DFT results

Sr2TeS in R-3m, #166 was studied in r2SCANh, where its E_f equals -2.25 eV/atom. Within r²SCAN, Ni3Zn3Pb in Cmcm is found to have an E_f of -0.14 eV/atom. BaTbCuSeS2 in Cmcm, #63 was studied in r²SCAN, where its E_f equals -1.93 eV/atom. Rb2BiInS4 in P2/c was studied in r2SCAN+rVV10, where its E_f equals -1.02 eV/atom. Within r2SCAN+rVV10, Ba2TiO4 in I4/mmm is found to have an E_f of -3.35 eV/atom. In experiments on Ba2TiO4 (P21/c), the formation enthalpy is -2243 kJ/mol, or -3.3211 eV/atom (298 K). Within HSE, Zn14AuHf13O42 in P1, #1 is found to have an E_f of -2.55 eV/atom. Within LDA, Ir2Nb9N8 in R3m, #160 is found to have an E_f of -1.31 eV/atom. Within r²SCAN, Ta2Co3Si2 in R3m, #160 is found to have an E_f of -0.42 eV/atom. NaCu2Ga3 in P4/nmm, #129 was studied in r2SCAN+rVV10, where its E_f equals -0.02 eV/atom. Cd4Ta3SbO14 in R-3m was studied in r²SCAN, where its E_f equals -2.27 eV/atom. Ta2Nb2C3As in P6_3/mmc, #194 was studied in r²SCAN, where its E_f equals -0.70 eV/atom. Hf4GaSn2N2 in P6_3/mmc, #194 was studied in r²SCAN, where its E_f equals -0.96 eV/atom. B4As3S4 in P-3 was studied in r2SCAN+rVV10, where its E_f equals -0.35 eV/atom. SrTiSiO5 in P2_12_12_1, #19 was studied in HSE, where its E_f equals -3.10 eV/atom. SnGeO3 in R-3c, #167 was studied in r²SCAN, where its E_f equals -1.67 eV/atom. Within r2SCAN+rVV10, CaAl2Te4 in R-3m, #166 is found to have an E_f of -0.86 eV/atom. MgPd8Sb2 in Immm, #71 was studied in r²SCAN, where its E_f equals -0.47 eV/atom. BaYThSnNS in P4/nmm, #129 was studied in r2SCAN+rVV10, where its E_f equals -1.66 eV/atom. Within r²SCAN, CaZr2C2O in P4/nmm, #129 is found to have an E_f of -1.66 eV/atom. CoCuZnGa in F-43m, #216 (ISPIN = 1) was studied in r²SCAN, where its E_f equals -0.03 eV/atom. MgFe17Hg4Zn4 in P4/m, #83 was studied in r²SCAN, where its E_f equals 0.11 eV/atom. MgHfAs2 in P-3m1, #164 was studied in r²SCAN, where its E_f equals -0.98 eV/atom. Within r2SCAN+rVV10, (CH4)2(S6) in P-3, #147 is found to have an E_f of -0.14 eV/atom. TaNbSi4 in P6_422, #181 was studied in r²SCAN, where its E_f equals -0.50 eV/atom. Cs7SiAs7SeS14 in P1, #1 was studied in r2SCAN+rVV10, where its E_f equals -0.79 eV/atom. Within r²SCAN, HfW2C2 in R-3m, #166 is found to have an E_f of -0.41 eV/atom. Within r2SCANh, Mg12TcAs5N18 in Cm, #8 is found to have an E_f of -0.65 eV/atom. Within r2SCAN+rVV10, NaLiBi2Te2Se2 in R-3m, #166 is found to have an E_f of -0.72 eV/atom. Tl2GeO3 in C2/c was studied in HSE, where its E_f equals -1.20 eV/atom. KSr7Ir4Ta4O24 in R3, #146 was studied in r²SCAN, where its E_f equals -2.61 eV/atom. KTaSeS in P6_3mc, #186 (ISPIN = 1) was studied in r2SCAN+rVV10, where its E_f equals -1.22 eV/atom. Within r²SCAN, CsSc10Te12 in P-3 is found to have an E_f of -1.40 eV/atom.